DFT results

* Al3Ni2Pt in P4/mmm: r2SCAN ρλ along the c-axis 10.06 10⁻¹⁶ Ω m²
* Sc2LaN in R-3m: PBEsol ρλ along the c-axis 26.44 10⁻¹⁶ Ω m²
* PtAuSrSi2 in I-4m2, at the lattice parameters of SrAuCuSi2: r2SCAN ρλ along the c-axis 13.87 10⁻¹⁶ Ω m²
* Cu2ScBaGe2 in P-3m1, at the lattice parameters of BaYCu2Ge2: PBEsol ρλ along the c-axis 31.58 10⁻¹⁶ Ω m²
* Al3ZnY2 in P3m1: r2SCAN ρλ along the c-axis 29.60 10⁻¹⁶ Ω m²
* Ga2InGe in R-3m: PBEsol ρλ along the c-axis 7.116 10⁻¹⁶ Ω m²
* Al4Mg in I4/m: PBEsol ρλ along the c-axis 6.108 10⁻¹⁶ Ω m²
* Ga2SrBaGe2 in P4mm: r2SCAN ρλ along the c-axis 190.4 10⁻¹⁶ Ω m²